Computed values

Within r2SCAN+U, the lanthanum molybdenum oxide LaMoO$_{3}$ (Pnma) (temperature: 300) (remark: without scattering by spins) is found to have a largest principal value of the r2SCAN+U BTE lattice thermal conductivity tensor at 300 K of 5.37 W/m-K, an orientation-averaged κ$_{ph}$ at 300 K with all elements monoisotopic (Boltzmann transport, r2SCAN with a Hubbard U correction) of 5.28 W/m-K, an a-axis lattice thermal conductivity κ$_{lat}$ at 300 K (r2SCAN+U, phonon BTE) of 5.30 W/m-K, a lattice thermal conductivity along the b axis at 300 K (BTE, r2SCAN+U) of 5.01 W/m-K and a c-axis lattice thermal conductivity at 300 K from the Boltzmann transport equation with r2SCAN+U of 5.37 W/m-K.

Within r2SCAN+U, double perovskite Ba$_{2}$NiMoO$_{6}$ (temperature: 300, grain: 20) (remark: without scattering by spins) is found to have a largest principal value of the r2SCAN+U BTE lattice thermal conductivity tensor at 300 K of 6.56 W/m-K, an orientation-averaged κ$_{ph}$ at 300 K with all elements monoisotopic (Boltzmann transport, r2SCAN with a Hubbard U correction) of 6.67 W/m-K, an a-axis lattice thermal conductivity κ$_{lat}$ at 300 K (r2SCAN+U, phonon BTE) of 6.56 W/m-K, a lattice thermal conductivity along the b axis at 300 K (BTE, r2SCAN+U) of 6.56 W/m-K and a c-axis lattice thermal conductivity at 300 K from the Boltzmann transport equation with r2SCAN+U of 6.56 W/m-K.

Within r2SCAN+U, ilmenite-type NiMnO$_{3}$ (temperature: 300) (remark: without scattering by spins) is found to have a largest principal value of the r2SCAN+U BTE lattice thermal conductivity tensor at 300 K of 26.05 W/m-K, an orientation-averaged κ$_{ph}$ at 300 K with all elements monoisotopic (Boltzmann transport, r2SCAN with a Hubbard U correction) of 25.54 W/m-K, an a-axis lattice thermal conductivity κ$_{lat}$ at 300 K (r2SCAN+U, phonon BTE) of 26.05 W/m-K, a lattice thermal conductivity along the b axis at 300 K (BTE, r2SCAN+U) of 26.05 W/m-K and a c-axis lattice thermal conductivity at 300 K from the Boltzmann transport equation with r2SCAN+U of 23.18 W/m-K.

TaCoCa<sub>2</sub>O<sub>6</sub> (P2<sub>1</sub>/c, no. 14) (temperature: 300) was studied in r2SCAN+U, where its largest principal value of the r2SCAN+U BTE lattice thermal conductivity tensor at 300 K equals 8.02 W/m-K, its orientation-averaged κ$_{ph}$ at 300 K with all elements monoisotopic (Boltzmann transport, r2SCAN with a Hubbard U correction) equals 7.59 W/m-K, its r2SCAN+U BTE 4ph share of heat-carrying phonon scattering at T = 300 K equals 5.6 %, its Λ$_{50}$ (r2SCAN+U phonon BTE, 300 K) equals 60.3 nm, its a-axis lattice thermal conductivity κ$_{lat}$ at 300 K (r2SCAN+U, phonon BTE) equals 7.59 W/m-K and its lattice thermal conductivity along the b axis at 300 K (BTE, r2SCAN+U) equals 7.34 W/m-K.